First-principles data

(100)-oriented orthorhombic palladium monosilicide surface, 11.1 Å film / r2SCAN / calculated band gap 0.00 eV [observed: bulk PdSi (B31, Pnma): band gap = 0 eV (a metal, no gap)]
(110)-oriented rocksalt yttrium bismuthide surface (Fm-3m, #225), 6.6 Å film / r2SCAN / specific surface energy 1.10 J m⁻²
zinc silicon nitride (R3m, #160) / PET-OMAD-S (machine-learned potential) / lowest q = 0 optical phonon frequency ν_opt (minus sign if imaginary) 179.2 cm-1
In3GaN4 (P-43m) / PBE0 / calculated band gap 1.52 eV
TiNbN2 (P3m1, #156) / PET-MAD-S 1.6 (machine-learned potential) / mean atomic volume 12.5 Å3/atom
Nb4CN2 (I-4m2), (100) surface, 10.9 Å film / PBE (remark: doubtful: it includes the strain energy of another functional's geometry) / specific surface energy 1.61 J m⁻²
SiGe (P3m1, #156) / PBE / mean atomic volume 22.1 Å3/atom
(110)-oriented zincblende cadmium oxide surface, 9.0 Å film / PBEsol / calculated band gap 0.51 eV [observed: bulk CdO (Fm-3m): optical gap = 2.5 eV]
CdPbSSe (P3m1, #156), Tl_Cd center, 1 in 9 / LDA (remark: doubtful: it includes the strain energy of another functional's geometry) / substitution energy 0.68 eV
NiFe (Cccm), (001) surface, 3.7 Å film / PBE / average nearest-neighbor distance ⟨dNN⟩ 2.363 Å / slab thickness between the outermost nuclei 2.359 Å / minimum distance between any two atoms 2.308 Å
(10-10)-oriented δ′-niobium nitride surface (P6_3/mmc, #194), 7.7 Å film / PBEsol / DOS within ~0.2 eV of EF 0.469 states/eV per atom
NiSi2 (Fm-3m), (111) surface, 12.4 Å film / PBE / DOS within ~0.2 eV of EF 0.303 states/eV per atom
(001)-oriented Ni2Pt surface (Immm, #71), 3.9 Å film / PBEsol / net spin moment 0.69 μB/atom
ZrTiNbN3 (Imm2) / PET-OMAD-S (machine-learned potential) (remark: without LO-TO splitting) / highest phonon wavenumber at q = 0 (without LO–TO splitting) 583 cm-1
HfWN2 (P-6m2), neutral W vacancy, 36-atom cell / PBE / DOS within ~0.4 eV of EF 0.368 states/eV per atom
CaN2, (100) film, about 9 Å thick / LDA / work function φ 2.42 eV
Sn3Se2S4 (P-1, #2) / PBE+D3(BJ) / lattice constant a 6.451 Å / b-axis length 6.451 Å / unit-cell edge length c 6.959 Å / crystal density 5.018 g cm⁻³ / average nearest-neighbor distance ⟨dNN⟩ 2.609 Å / average spacing between neighboring layers 5.897 Å
GeSc2SeTe3 (Imm2), (100) surface, 11.4 Å film / PBEsol / electron affinity χ 4.35 eV
Cu2ThH2 (P6/mmm, #191), V_H⁰ center, 30-atom cell / r2SCAN / max. displacement of host atoms 0.066 Å
wurtzite aluminum nitride (P6_3mc, #186), Sn_Al center, 1 in 24 / PBEsol / calculated largest gap near EF 3.149 eV / calculated energy gap between occupied and unoccupied states 0.000 eV [observed: undoped AlN (wurtzite, P63mc): band gap = 6.2 eV (298 K)]
SnInAg9Au (Pm, #6), Mg_Ag center (next to 8 Ag, 2 Au and 2 Sn), 1 in 18 / MACE-MPA-0 (machine-learned potential) (remark: doubtful) / substitution energy -0.73 eV
(110)-oriented rocksalt indium nitride surface, 9.9 Å film / PBEsol / specific surface energy 1.66 J m⁻²
Mo3WSe8 (Pmm2, #25), V_Se⁰ center (site 3 of 4), 24-atom cell, from the pure elements / MACE-MPA-0+D3(BJ) (machine-learned potential) / defect formation energy 2.94 eV
Ni16Mn6P7 (Fm-3m, #225) / LDA (remark: doubtful: it includes the strain energy of another functional's geometry) / ΔHf -0.44 eV per atom
TiZr2N3 (Immm, #71), O_N center (site 1 of 2), 6.67% O / RPBE / DOS within ~0.4 eV of EF 0.389 states/eV per atom
SnGe4C (P3m1), (11-20) surface, 5.8 Å film / PW91 (remark: doubtful) / work function φ 4.27 eV
Mo3WS2Se6 (Cm, #8), Bi_Mo center (site 1 of 3), 1 in 6 / PBE+D3(BJ) (remark: doubtful: the moment doesn't fit the electron count, so bands are partly filled on this k-mesh) / net spin magnetisation per cell 0.798 μ_B / maximum atom-resolved spin moment 0.152 μ_B
(11-20)-oriented AlInNSb surface (P3m1, #156), 5.8 Å film / PBEsol (remark: doubtful) / DOS within ~0.2 eV of EF 0.097 states/eV per atom
(001)-oriented rocksalt lithium chloride surface (Fm-3m, #225), 7.7 Å film / LAK / electron affinity χ 0.81 eV
AuNa2 (I4/mcm, #140) / LDA / lattice constant a 7.141 Å / unit-cell edge length c 5.451 Å [observed: a = 7.417, c = 5.522 Å (CuAl2 type)]
Ge2PBr, P_Br⁰ center in a sheet, under +2% of biaxial strain in its plane, 32-atom cell / PBE (remark: doubtful) / ionization energy 5.34 eV
beta-LiPb (Pm-3m), (110) surface, 5.0 Å film / PET-OMat-S (machine-learned potential) / specific surface energy 0.37 J m⁻²